compound; space group; method; E − E(P63mc) [meV/atom]
ordered Cd0.5Zn0.5S; P3m1; Stillinger-Weber (force field); 0.00